DFT results

Calculations on Ba5AuZn4 (P4/mmm) with PBEsol yield a density of states within about 0.2 eV of the Fermi level of 0.850 states/eV per atom. With LDA, we obtain for ReSnS$_2$Se$_2$ (#164) a density of states within about 0.2 eV of the Fermi level of 0.641 states/eV per atom, a spin polarisation near the Fermi level of 41.04 % and a largest spin moment on one atom of 0.664 μB. With r2SCAN, we obtain for cubic Laves phase Co$_2$Zr (+1.5% biaxial strain in the (001) plane, other dimensions held) a density of states within about 0.2 eV of the Fermi level of 1.268 states/eV per atom, an energy relative to the unstrained cell of 8.396 meV/atom and a mean in-plane stress, positive in tension of 6.356 GPa. Calculations on famatinite-type Cu$_3$AsSe$_4$ (+0.5% biaxial strain in the (110) plane) with r2SCAN yield a density of states within about 0.2 eV of the Fermi level of 0.264 states/eV per atom, an energy relative to the unstrained cell of 0.331 meV/atom and a mean in-plane stress, positive in tension of 0.566 GPa. Calculations on In$_4$NAs$_3$ (#25) (+1.5% biaxial strain in the (001) plane) with MS2 yield a density of states within about 0.2 eV of the Fermi level of 0.033 states/eV per atom. With SCAN, we obtain for hcp Cu (+3% biaxial strain in the (0001) plane) a density of states within about 0.2 eV of the Fermi level of 0.309 states/eV per atom and a mean Fermi velocity of 9.970 10⁵ m/s. Calculations on LaTiP₂ (lanthanum titanium phosphide) (R3̄m, No. 166) with PBEsol yield a density of states within about 0.2 eV of the Fermi level of 0.540 states/eV per atom and a mean Fermi velocity of 4.205 10⁵ m/s. With HSEsol, we obtain for NiW$_3$Ta$_2$ (#5) (at 8 GPa) a density of states within about 0.2 eV of the Fermi level of 0.698 states/eV per atom. With rMS-RPBEl, we obtain for Pd$_3$Pt$_3$Y$_2$ (#47) (+3% biaxial strain in the (001) plane, other dimensions held) a density of states within about 0.2 eV of the Fermi level of 0.785 states/eV per atom, an energy relative to the unstrained cell of 30.03 meV/atom and a mean in-plane stress, positive in tension of 8.600 GPa. With HSE06, we obtain for Ni$_2$Co$_3$Mn$_3$ (#71) (+3% biaxial strain in the (100) plane, other dimensions held) a density of states within about 0.2 eV of the Fermi level of 0.503 states/eV per atom, a spin polarisation near the Fermi level of -60.10 % and a largest spin moment on one atom of 3.681 μB. Calculations on Au$_4$Ti (#87) (-1% biaxial strain in the (001) plane) with PBEsol (remark: doubtful: the average over energy may be far from the value at the Fermi level itself, and can even change the other way) yield a density of states within about 0.2 eV of the Fermi level of 0.700 states/eV per atom. With TM, we obtain for VB$_4$ (#71) a density of states within about 0.2 eV of the Fermi level of 0.306 states/eV per atom. Calculations on SnCd$_2$S$_2$Te (#164) (on the lattice of Pb2SnS2Te) with LDA yield a density of states within about 0.2 eV of the Fermi level of 0.169 states/eV per atom. Calculations on GaNi$_5$Ti$_4$ (#123) with HSE06 yield a density of states within about 0.2 eV of the Fermi level of 0.535 states/eV per atom. With r2SCAN, we obtain for La2Ir3Pd4 (Fmmm) a density of states within about 0.2 eV of the Fermi level of 0.776 states/eV per atom. With LDA, we obtain for Ce3LuTe2SeS (Pm) a density of states within about 0.2 eV of the Fermi level of 3.077 states/eV per atom, a spin polarisation near the Fermi level of 70.98 % and a largest spin moment on one atom of 0.815 μB.